Relaxed structures from a DFT study of interstitial O near the interface of amorphous Al2O3 on amorphous In3GaZn2O8

They can include metastable forms and reference structures, such as a clean host or a free molecule. Learned potentials proposed many of the starting structures, and made any amorphous part.

A periodic cell (Al52Ga10In30O159Zn20, charge +2), relaxed in r2SCAN:
271
Lattice="11 0 0 0 11 0 0 0 26.1985" pbc="T T T"
O 0.368 10.124 0.207
In 8.294 3.499 0.314
O 7.532 9.446 0.271
In 2.546 3.753 0.612
O 5.573 7.114 0.628
Zn 6.876 0.191 0.83
Zn 3.566 0.366 0.773
O 9.268 5.162 1.004
Ga 5.74 5.226 1.055
In 3.497 7.448 1.104
In 9.401 9.15 1.112
O 5.972 3.175 1.163
O 1.352 7.772 1.19
O 3.86 5.206 1.429
In 0.112 6.075 1.424
Zn 0.056 2.469 1.581
O 9.187 2.27 1.719
O 3.291 9.695 1.732
O 3.308 2.057 1.925
Zn 1.353 9.745 1.946
O 1.049 3.994 2.279
O 9.435 7.502 2.427
O 5.842 0.099 2.482
O 0.864 0.831 2.553
O 8.851 10.565 2.582
Zn 8.47 5.723 2.681
In 5.332 2.128 2.81
O 6.54 5.608 2.773
O 3.97 7.279 3.172
Zn 4.122 5.19 3.409
Ga 10.342 0.139 3.489
Ga 2.345 1.555 3.461
Zn 8.871 2.75 3.531
In 4.316 9.487 3.547
O 0.582 6.538 3.633
O 0.235 9.469 3.617
O 7.17 1.98 3.944
O 9.441 4.52 4.017
Ga 10.197 7.75 4.127
O 4.715 3.537 4.245
In 7.281 10.703 4.162
O 3.541 0.384 4.289
In 0.653 4.453 4.305
Zn 2.339 7.143 4.284
O 6.157 8.934 4.266
In 6.431 6.889 4.546
O 10.048 1.523 4.619
O 2.657 5.304 4.817
O 1.79 2.587 4.888
O 8.552 7.136 5.034
O 2.975 8.743 5.225
Zn 1.211 9.521 5.313
In 6.344 2.871 5.64
O 8.846 10.165 5.592
O 6.859 4.997 5.713
O 10.877 8.126 5.909
Zn 4.326 0.494 6.045
O 6.363 0.507 5.996
In 3.195 3.869 6.123
In 8.973 5.009 6.055
O 5.148 6.909 6.249
O 0.119 4.818 6.312
In 9.181 1.033 6.478
Zn 1.199 1.607 6.497
O 4.542 2.367 6.633
O 8.168 2.953 6.762
O 1.149 10.68 6.815
In 8.894 8.409 6.851
Zn 0.419 6.551 7.022
In 3.916 8.279 7.118
Zn 5.851 5.49 7.305
O 10.652 2.03 7.482
O 9.392 6.43 7.647
O 4.307 10.33 7.644
O 2.137 2.854 7.717
O 1.826 7.702 7.819
O 7.163 8.734 7.967
In 6.453 10.76 8.001
O 4.181 4.728 8.069
Ga 0.94 9.39 8.098
O 8.386 0.57 8.392
In 4.02 2.559 8.692
O 10.21 9.14 8.757
O 5.952 1.705 8.934
In 7.781 2.776 8.854
O 6.82 4.852 8.889
In 0.371 3.123 9.065
Zn 8.645 5.621 9.231
O 4.39 8.017 9.224
O 9.437 3.881 9.681
O 1.898 9.637 9.673
Zn 2.331 7.484 9.774
In 6.576 8.166 9.893
In 3.982 10.134 9.912
In 4.849 5.244 10.046
O 3.215 1.167 10.095
In 9.257 0.095 10.205
O 6.106 10.211 10.18
Zn 1.392 0.411 10.295
O 10.834 1.422 10.32
Ga 10.184 8.059 10.316
O 1.848 3.774 10.359
O 8.526 7.209 10.392
O 0.575 6.927 10.592
O 4.684 3.282 10.697
Zn 5.982 1.649 10.943
O 7.963 1.696 10.873
O 3.231 6.309 11.064
O 6.039 6.53 11.167
Ga 3.032 2.768 11.466
O 9.852 9.525 11.489
In 1.444 5.333 11.847
In 9.234 2.978 11.858
O 3.882 9.516 12.02
Zn 7.908 6.389 12.129
O 1.782 0.119 12.173
In 4.509 7.451 12.348
O 10.862 4.014 12.399
O 7.921 4.528 12.55
O 5.324 1.206 12.688
O 2.243 1.435 12.652
O 6.27 8.573 12.739
O 2.891 4.03 12.822
Zn 5.541 10.329 12.86
O 9.954 1.401 13.297
Ga 9.922 8.999 13.286
O 8.701 7.591 13.456
In 2.416 9.533 13.627
O 0.613 8.39 13.698
Ga 0.718 1.387 13.756
O 0.936 5.667 14.005
O 3.354 7.568 13.996
Al 10.951 4.242 14.13
Ga 5.861 2.083 14.203
O 5.65 3.923 14.195
Al 7.512 4.239 14.251
Zn 3.797 4.456 14.383
O 7.668 2.437 14.469
In 7.175 8.5 14.636
O 6.356 10.463 14.671
O 1.205 10.936 14.712
O 0.887 2.904 14.77
O 9.369 9.916 14.825
O 9.41 4.534 14.929
Al 0.746 7.107 14.921
In 9.072 1.08 15.239
O 7.257 5.731 15.323
O 3.058 9.421 15.703
O 10.184 7.253 15.82
Al 3.616 7.665 15.848
O 5.198 1.583 15.909
O 4.023 5.789 15.88
Al 8.961 5.952 15.925
O 5.606 7.701 15.944
O 1.893 6.911 16.218
Al 6.091 0.076 16.293
O 2.978 3.548 16.276
Al 9.763 8.954 16.318
Al 1.807 10.522 16.34
Al 5.746 5.868 16.378
Al 1.188 2.654 16.533
O 10.343 2.069 16.703
Al 2.347 5.219 16.694
O 8.072 8.477 16.654
O 7.77 0.407 16.805
O 2.038 1.163 16.918
Al 4.505 2.881 16.957
O 0.258 9.702 16.988
O 0.609 4.323 17.082
O 5.715 4.189 17.196
O 5.467 9.86 17.401
Al 9.738 3.563 17.462
O 8.857 5.141 17.491
Al 6.513 8.287 17.504
O 8 2.877 17.871
O 3.829 7.772 17.859
O 6.599 6.414 17.965
Al 7.235 4.464 18.112
O 2.557 10.257 18.228
Al 7.878 1.218 18.375
O 2.521 5.323 18.448
Al 4.066 9.419 18.367
O 4.181 2.047 18.457
Al 2.51 1.148 18.735
Al 0.799 9.621 18.72
O 1.387 2.585 18.836
Al 2.692 6.98 18.95
Al 1.091 4.385 19.096
O 6.436 0.598 19.202
O 10.145 3.499 19.247
O 1.298 7.997 19.194
O 6.796 8.561 19.259
O 10.125 9.098 19.331
O 9.295 0.885 19.393
O 0.007 5.747 19.52
O 0.762 0.218 19.596
Al 10.852 1.859 19.58
Al 7.185 6.828 19.695
O 7.474 4.76 19.875
Al 10.634 7.447 19.941
Al 5.037 1.555 19.962
Al 9.394 5.043 20.042
O 8.895 6.82 20.071
O 4.502 9.383 20.158
Al 6.351 10.004 20.323
Al 9.445 10.364 20.307
O 3.332 0.893 20.408
O 3.424 6.799 20.539
O 5.877 2.857 20.946
O 1.832 4.315 20.89
O 5.909 6.414 20.878
O 7.939 10.217 21.115
O 0.401 1.92 21.315
Al 6.091 4.664 21.309
Al 4.798 7.784 21.301
O 5.529 0.38 21.427
Al 0.916 0.206 21.503
Al 3.761 10.498 21.51
Al 2.936 5.503 21.617
O 2.047 9.842 21.575
O 9.754 4.671 21.745
O 0.13 7.43 21.66
O 10.38 10.411 21.781
O 6.137 8.789 21.982
Al 1.379 3.102 22.094
O 4.343 4.581 22.199
Al 6.417 1.718 22.268
Al 1.695 8.179 22.419
Al 0.125 5.753 22.584
O 3.609 8.283 22.598
O 8.11 2.154 22.701
Al 7.545 9.508 22.68
O 7.143 4.79 22.82
O 1.899 6.331 22.776
Al 8.7 3.882 22.926
O 2.77 2.399 22.982
O 0.693 4.078 23.33
O 3.939 10.898 23.339
O 0.984 0.43 23.471
Al 4.121 3.41 23.517
O 8.978 8.856 23.496
Al 10.439 9.982 23.472
O 5.561 2.376 23.692
O 7.019 10.981 23.657
Al 2.623 0.881 23.905
O 0.737 8.804 23.889
O 10.105 5.954 24.002
O 5.001 6.404 24.081
Al 8.339 1.221 24.244
Al 6.546 5.717 24.236
Al 4.119 7.862 24.219
Al 5.363 10.741 24.386
Al 9.281 7.373 24.497
O 9.782 0.281 24.596
O 9.28 3.491 24.568
O 5.359 9.042 24.841
Al 10.975 4.073 24.924
O 7.567 7.059 24.851
O 3.993 3.392 25.297
Al 0.474 0.699 25.363
O 2.798 8.026 25.358
O 2.301 0.76 25.591
Al 5.66 2.578 25.606
O 6.568 4.557 25.575
O 7.426 1.745 25.669
Al 1.012 8.44 25.655
O 5.156 0.739 25.848
O 0.354 2.445 25.823
Al 6.542 8.159 25.833
O 10.245 7.833 25.891
O 1.042 5.027 25.991

A periodic cell (Al52Ga10In30O159Zn20, charge +2), relaxed in r2SCAN:
271
Lattice="11 0 0 0 11 0 0 0 26.1985" pbc="T T T"
O 0.31 10.071 0.228
O 7.541 9.467 0.276
In 8.232 3.466 0.457
In 2.562 3.742 0.679
O 5.548 7.164 0.655
Zn 6.896 0.216 0.815
Zn 3.57 0.339 0.771
O 9.244 5.131 1.021
Ga 5.741 5.273 1.066
In 3.468 7.451 1.104
In 9.397 9.114 1.117
O 5.987 3.161 1.189
O 1.322 7.732 1.16
O 3.869 5.209 1.444
In 0.095 6.025 1.413
Zn 0.06 2.39 1.648
O 3.281 9.675 1.744
O 9.194 2.192 1.766
O 3.31 2.017 1.935
Zn 1.346 9.718 1.952
O 1.066 3.933 2.292
O 9.48 7.455 2.398
O 5.873 0.076 2.468
O 0.882 0.776 2.625
Zn 8.483 5.693 2.719
O 8.891 10.488 2.665
In 5.338 2.087 2.83
O 6.546 5.618 2.781
O 3.995 7.266 3.163
Zn 4.177 5.182 3.432
Ga 2.375 1.517 3.498
In 4.365 9.475 3.53
Ga 10.361 0.083 3.592
Zn 8.929 2.673 3.598
O 0.624 6.479 3.605
O 0.265 9.411 3.619
O 7.189 1.939 3.954
O 9.489 4.474 4.019
Ga 10.246 7.701 4.097
In 7.326 10.703 4.205
O 3.648 0.398 4.293
O 4.733 3.509 4.258
In 0.695 4.419 4.326
Zn 2.375 7.115 4.278
O 6.196 8.947 4.289
In 6.463 6.899 4.566
O 10.089 1.473 4.738
O 2.688 5.283 4.838
O 1.81 2.55 4.924
O 8.585 7.114 4.989
O 3.045 8.72 5.201
Zn 1.264 9.454 5.294
In 6.389 2.831 5.654
O 6.9 4.936 5.693
O 8.91 10.171 5.661
O 10.941 8.047 5.859
In 9 4.978 6.033
Zn 4.39 0.473 6.072
O 6.45 0.523 6.08
In 3.227 3.83 6.127
O 5.228 6.928 6.276
O 0.146 4.739 6.361
Zn 1.228 1.545 6.539
In 9.248 0.975 6.651
O 4.581 2.344 6.665
O 8.248 2.899 6.789
In 8.959 8.392 6.833
O 1.347 10.61 6.783
Zn 0.452 6.513 7.016
In 3.96 8.286 7.095
Zn 5.874 5.438 7.274
O 9.384 6.408 7.578
O 2.156 2.858 7.748
O 4.369 10.344 7.689
O 10.782 1.665 7.806
O 1.884 7.678 7.808
O 7.19 8.786 7.908
O 4.193 4.698 8.051
Ga 0.989 9.37 8.066
In 6.524 10.805 8.092
O 10.283 8.961 8.589
O 8.423 0.623 8.69
In 4.008 2.547 8.714
In 7.761 2.8 8.835
O 6.846 4.804 8.909
O 5.926 1.71 9.021
In 0.422 3.145 9.037
Zn 8.559 5.752 9.149
O 4.359 8.031 9.212
O 9.511 4.024 9.581
Zn 2.306 7.427 9.742
O 1.87 9.67 9.702
In 6.558 8.171 9.764
In 3.981 10.138 9.884
In 4.817 5.271 9.97
O 3.166 1.192 10.201
Ga 10.199 8.101 10.256
O 6.093 10.177 10.27
Zn 1.385 0.368 10.361
O 8.52 7.28 10.371
O 1.747 3.781 10.481
O 0.548 6.899 10.585
In 9.173 0.394 10.687
O 4.607 3.349 10.739
O 10.979 1.522 10.755
Zn 5.94 1.823 11.005
O 7.914 2.117 10.973
O 6.013 6.571 11.014
O 3.201 6.269 11.055
O 9.981 9.579 11.365
Ga 2.995 2.783 11.533
In 8.945 3.794 11.601
In 1.417 5.358 11.887
O 3.787 9.521 11.977
Zn 7.786 6.929 12.226
In 4.527 7.44 12.242
O 1.978 1.256 12.559
O 10.711 3.66 12.579
O 5.349 1.202 12.688
O 7.788 5.024 12.671
Zn 5.598 10.295 12.734
Ga 0.128 1.808 12.783
O 6.271 8.447 12.78
O 2.733 3.96 12.944
O 9.75 0.572 13.008
Ga 9.961 9.484 13.296
O 8.799 8.001 13.485
In 2.496 9.305 13.58
O 0.595 5.729 13.784
O 0.566 8.555 13.782
O 2.479 0.996 13.907
O 3.414 7.429 13.928
Ga 5.999 1.998 14.202
O 5.723 3.847 14.197
Al 7.516 4.317 14.294
O 1.52 0.031 14.399
O 7.813 2.466 14.358
Al 10.928 4.19 14.416
Zn 3.887 4.341 14.358
O 0.31 2.403 14.592
O 6.376 10.494 14.644
In 7.172 8.552 14.683
Al 0.597 7.117 14.842
O 9.288 4.565 14.956
O 9.503 10.044 15.058
In 9.195 1.111 15.213
O 7.216 5.771 15.396
O 3.098 9.363 15.64
Al 3.604 7.596 15.798
O 5.269 1.573 15.907
O 4.015 5.745 15.854
O 10.145 7.227 15.898
Al 8.911 5.949 16.015
O 1.873 6.874 16.02
O 5.58 7.693 15.97
O 3.012 3.447 16.124
O 0.696 4.346 16.166
Al 6.129 0.055 16.286
Al 1.076 2.552 16.272
Al 1.917 10.462 16.338
Al 5.707 5.876 16.405
Al 9.78 8.941 16.407
Al 2.314 5.155 16.499
O 8.065 8.472 16.702
O 7.782 0.446 16.799
O 1.949 1.135 16.834
O 10.289 2.098 16.847
Al 4.502 2.846 16.915
O 0.369 9.672 16.928
O 5.647 4.199 17.217
O 5.465 9.837 17.385
Al 6.501 8.273 17.52
Al 9.449 3.426 17.577
O 8.792 5.078 17.553
O 3.769 7.733 17.828
O 7.807 2.85 17.99
O 6.557 6.396 18.009
Al 7.107 4.493 18.192
O 2.6 10.275 18.163
O 2.347 5.279 18.289
Al 7.805 1.158 18.4
O 4.141 2.042 18.429
Al 4.068 9.375 18.35
Al 2.47 1.183 18.688
O 1.346 2.662 18.744
Al 0.827 9.627 18.681
Al 2.636 6.914 18.897
O 6.364 0.559 19.195
O 10.096 3.491 19.233
O 1.288 7.993 19.154
O 10.125 9.113 19.245
Al 1.142 4.375 19.281
O 6.749 8.549 19.277
O 9.271 0.868 19.369
O 0.79 0.25 19.508
Al 10.832 1.853 19.511
O 0.006 5.727 19.472
Al 7.158 6.831 19.74
O 7.438 4.79 19.927
Al 10.633 7.446 19.909
Al 5 1.572 19.974
Al 9.372 5.057 20
O 8.89 6.833 20.01
O 4.451 9.37 20.144
Al 6.301 10.001 20.334
Al 9.413 10.339 20.27
O 3.275 0.924 20.392
O 3.373 6.73 20.495
O 5.87 6.421 20.912
O 5.85 2.86 20.971
O 1.856 4.298 20.954
O 7.911 10.216 21.085
O 0.415 1.931 21.243
Al 4.747 7.787 21.279
O 5.482 0.397 21.407
Al 6.073 4.662 21.371
Al 0.918 0.215 21.463
O 2.031 9.834 21.534
Al 3.734 10.528 21.48
O 0.095 7.444 21.627
O 9.785 4.662 21.669
Al 2.918 5.532 21.703
O 10.378 10.413 21.718
O 6.084 8.824 21.968
Al 1.331 3.081 22.144
Al 6.447 1.697 22.316
O 4.324 4.597 22.257
Al 1.637 8.171 22.404
Al 0.047 5.774 22.571
O 3.553 8.218 22.578
O 8.115 2.294 22.696
Al 7.486 9.577 22.679
O 1.815 6.312 22.825
O 7.131 4.861 22.864
O 2.733 2.417 23.036
Al 8.759 4.085 23.004
O 3.916 10.889 23.308
O 0.97 0.449 23.409
O 0.584 4.047 23.36
Al 10.387 10.002 23.423
O 8.92 8.898 23.474
O 6.969 0.088 23.573
Al 4.103 3.41 23.559
O 5.543 2.391 23.711
O 9.772 5.894 23.816
Al 2.601 0.855 23.895
O 0.691 8.829 23.867
O 4.939 6.415 24.142
Al 4.09 7.895 24.219
Al 8.495 1.503 24.271
Al 6.496 5.754 24.279
Al 5.355 10.791 24.358
Al 9.188 7.388 24.452
O 9.786 0.316 24.563
O 9.287 3.344 24.619
O 5.343 9.084 24.82
O 7.496 7.113 24.868
Al 0.015 3.845 24.999
O 3.975 3.377 25.338
Al 0.471 0.602 25.374
O 2.766 8.058 25.35
O 2.289 0.606 25.566
Al 5.653 2.574 25.624
O 6.558 4.588 25.613
Al 0.973 8.415 25.634
O 7.422 1.76 25.677
O 5.143 0.748 25.844
O 10.22 7.777 25.82
O 0.396 2.317 25.881
Al 6.503 8.214 25.852
O 0.998 4.938 25.987

A periodic cell (Al52Ga10In30O159Zn20, charge +2), relaxed in r2SCAN:
271
Lattice="11 0 0 0 11 0 0 0 26.1985" pbc="T T T"
O 0.359 10.121 0.206
In 8.285 3.512 0.319
O 7.526 9.462 0.263
In 2.544 3.758 0.623
O 5.567 7.127 0.631
Zn 6.878 0.207 0.826
Zn 3.568 0.364 0.771
O 9.24 5.175 1.022
Ga 5.734 5.239 1.058
In 3.488 7.455 1.099
In 9.393 9.155 1.104
O 5.967 3.186 1.163
O 1.341 7.772 1.179
O 3.854 5.213 1.43
In 0.087 6.082 1.408
Zn 0.048 2.456 1.585
O 9.179 2.271 1.713
O 3.281 9.696 1.732
O 3.303 2.056 1.924
Zn 1.343 9.741 1.952
O 1.045 3.977 2.279
O 9.414 7.513 2.423
O 5.838 0.104 2.476
O 0.856 0.824 2.554
O 8.843 10.565 2.583
Zn 8.449 5.731 2.704
In 5.328 2.134 2.809
O 6.516 5.615 2.789
O 3.95 7.281 3.169
Zn 4.12 5.195 3.415
Ga 10.334 0.13 3.496
Ga 2.334 1.557 3.459
Zn 8.863 2.744 3.528
O 0.559 6.529 3.608
O 0.231 9.466 3.626
In 4.29 9.483 3.556
O 7.161 1.984 3.949
O 9.423 4.513 4.024
Ga 10.18 7.746 4.118
O 4.706 3.536 4.249
In 7.262 10.7 4.157
O 3.531 0.387 4.285
In 0.64 4.454 4.301
Zn 2.308 7.139 4.261
O 6.128 8.933 4.292
O 10.044 1.52 4.621
In 6.406 6.886 4.575
O 2.645 5.305 4.815
O 1.779 2.585 4.893
O 8.529 7.122 5.028
O 2.931 8.735 5.213
Zn 1.17 9.512 5.36
In 6.329 2.87 5.65
O 8.825 10.164 5.588
O 6.843 4.997 5.753
O 10.843 8.11 5.894
Zn 4.301 0.515 6.043
O 6.339 0.519 5.986
In 3.177 3.876 6.132
In 8.965 5.001 6.066
O 0.112 4.848 6.299
O 5.09 6.861 6.254
In 9.167 1.033 6.473
Zn 1.178 1.618 6.502
O 4.522 2.382 6.653
O 8.153 2.948 6.775
In 8.879 8.4 6.844
O 1.121 10.691 6.848
Zn 0.4 6.571 7.048
In 3.866 8.257 7.095
Zn 5.82 5.472 7.344
O 10.631 2.042 7.482
O 4.28 10.304 7.598
O 2.108 2.868 7.717
O 9.375 6.421 7.661
O 1.782 7.765 7.848
O 7.122 8.706 7.921
In 6.433 10.747 7.974
O 4.167 4.722 8.138
Ga 0.918 9.463 8.191
O 8.364 0.555 8.375
In 3.982 2.562 8.725
O 10.167 9.143 8.766
O 5.928 1.692 8.927
In 7.758 2.749 8.871
O 6.805 4.838 8.929
In 0.366 3.035 9.125
Zn 8.652 5.584 9.246
O 4.334 8.009 9.206
O 9.424 3.833 9.7
Zn 2.318 7.471 9.788
In 6.537 8.14 9.845
O 1.816 9.657 9.805
In 3.956 10.113 9.829
O 3.238 1.098 10.043
In 4.865 5.167 10.138
O 6.088 10.188 10.125
In 9.244 0.048 10.175
O 10.832 1.332 10.34
Ga 10.176 8.027 10.309
O 1.879 3.661 10.388
O 8.503 7.202 10.373
Zn 1.447 0.405 10.631
O 0.558 6.872 10.564
O 4.661 3.203 10.759
Zn 5.949 1.527 10.935
O 7.936 1.64 10.879
O 3.22 6.277 11.089
O 6.006 6.564 11.188
O 9.881 9.505 11.481
Ga 3.017 2.613 11.573
In 1.452 5.253 11.808
In 9.198 2.929 11.88
O 3.758 9.538 11.917
Zn 7.886 6.392 12.107
O 2.058 1.144 12.354
O 10.848 3.979 12.381
In 4.433 7.486 12.351
O 7.92 4.534 12.522
O 5.244 1.204 12.714
O 2.879 3.96 12.845
O 6.128 8.601 12.829
Zn 5.367 10.333 13.037
O 9.972 1.366 13.281
Ga 9.912 8.983 13.27
O 8.681 7.597 13.426
In 2.37 9.635 13.46
Ga 0.776 1.415 13.621
O 0.63 8.409 13.636
O 0.962 5.659 13.97
O 3.286 7.691 14.026
Al 10.963 4.24 14.106
Ga 5.891 2.098 14.181
O 5.672 3.939 14.186
Al 7.53 4.259 14.227
O 7.703 2.455 14.402
Zn 3.803 4.388 14.388
In 7.186 8.513 14.614
O 6.573 10.567 14.631
O 1.196 10.916 14.63
O 0.916 2.885 14.707
O 9.409 9.902 14.818
O 9.427 4.55 14.902
Al 0.805 7.122 14.857
O 3.879 10.305 14.914
In 9.065 1.058 15.197
O 7.277 5.746 15.305
O 4.046 5.781 15.845
O 10.234 7.259 15.773
Al 3.661 7.602 15.83
O 5.274 1.634 15.913
Al 8.989 5.972 15.898
O 5.608 7.708 15.928
O 3.117 9.449 15.867
O 1.922 6.937 16.194
Al 6.102 0.088 16.254
O 2.999 3.555 16.251
Al 9.784 8.939 16.298
Al 1.735 10.598 16.305
Al 5.774 5.868 16.357
Al 1.181 2.674 16.475
O 8.095 8.449 16.629
O 10.349 2.091 16.653
Al 2.343 5.223 16.677
O 7.791 0.406 16.801
O 2.02 1.194 16.895
Al 4.53 2.896 16.95
O 0.631 4.339 17.026
O 0.279 9.714 16.967
O 5.727 4.211 17.195
Al 9.736 3.568 17.435
O 5.483 9.866 17.368
O 8.871 5.154 17.463
Al 6.531 8.295 17.49
O 3.833 7.782 17.844
O 8.007 2.892 17.853
O 6.611 6.43 17.95
Al 7.252 4.483 18.101
O 2.562 10.293 18.231
Al 4.072 9.439 18.34
Al 7.881 1.231 18.359
O 4.181 2.06 18.443
O 2.527 5.335 18.428
Al 2.514 1.172 18.732
Al 0.82 9.642 18.717
O 1.395 2.604 18.836
Al 2.702 6.99 18.943
Al 1.102 4.398 19.096
O 6.436 0.615 19.185
O 10.157 3.517 19.217
O 1.311 8.013 19.173
O 6.806 8.577 19.243
O 10.139 9.117 19.307
O 9.3 0.906 19.381
O 0.017 5.764 19.491
O 0.762 0.239 19.589
Al 10.857 1.879 19.575
Al 7.195 6.842 19.685
O 7.486 4.779 19.862
Al 10.645 7.462 19.924
Al 5.043 1.575 19.954
Al 9.407 5.06 20.022
O 8.906 6.837 20.053
O 4.507 9.402 20.137
Al 6.355 10.022 20.305
Al 9.453 10.38 20.288
O 3.335 0.919 20.404
O 3.427 6.809 20.532
O 5.884 2.877 20.939
O 1.835 4.335 20.889
O 5.915 6.431 20.867
O 7.944 10.233 21.095
O 0.401 1.938 21.31
Al 6.097 4.681 21.307
Al 4.801 7.801 21.29
O 5.536 0.4 21.412
Al 0.918 0.223 21.499
Al 3.766 10.518 21.495
Al 2.938 5.523 21.623
O 0.14 7.447 21.64
O 2.052 9.859 21.561
O 9.769 4.675 21.719
O 10.383 10.424 21.767
O 6.137 8.811 21.967
Al 1.378 3.12 22.089
O 4.346 4.598 22.198
Al 6.424 1.735 22.266
Al 1.694 8.193 22.409
Al 0.121 5.773 22.576
O 3.609 8.294 22.587
O 8.115 2.187 22.695
Al 7.542 9.536 22.665
O 7.151 4.815 22.817
O 1.897 6.345 22.783
Al 8.717 3.921 22.928
O 2.767 2.417 22.982
O 0.686 4.09 23.329
O 3.945 10.915 23.323
O 0.987 0.442 23.458
Al 4.12 3.426 23.517
O 8.968 8.877 23.485
Al 10.431 9.993 23.457
O 7.019 0.012 23.64
O 5.561 2.395 23.687
Al 2.627 0.891 23.897
O 10.045 5.97 23.949
O 0.732 8.818 23.88
O 4.995 6.418 24.08
Al 8.354 1.259 24.238
Al 6.541 5.734 24.235
Al 4.114 7.877 24.212
Al 5.366 10.759 24.377
Al 9.261 7.392 24.481
O 9.785 0.293 24.584
O 9.289 3.48 24.57
O 5.353 9.059 24.834
Al 10.994 4.018 24.929
O 7.553 7.08 24.851
O 3.986 3.4 25.297
Al 0.481 0.683 25.356
O 2.792 8.036 25.352
O 2.306 0.735 25.58
Al 5.657 2.59 25.603
O 6.562 4.572 25.573
Al 1.004 8.445 25.647
O 7.425 1.761 25.664
O 5.155 0.751 25.842
O 0.368 2.423 25.826
Al 6.531 8.176 25.833
O 10.237 7.832 25.877
O 1.02 5.014 25.991
